First-principles data

Al2Sn2Sr (I4/mmm), 119Sn Mössbauer spectroscopy by r2SCAN → tin isomer shift referenced to SnO2 or CaSnO3 2.26 mm/s, ΔEQ(Sn) 1.22 mm/s, tin electric field gradient (Vzz) -14.7 ×10²¹ V/m², EFG asymmetry parameter η at the Sn site 0.00